Computed values

Li17PO7 (I4mm); r2SCAN; magnetization M: 0.00 Bohr magnetons per atom
lanthanum thorium oxide La2Th2O7 (P-4m2); G0W0 from r²SCAN, before the exciton; calculated fundamental gap from G0W0 without electron–hole interaction: 4.52 eV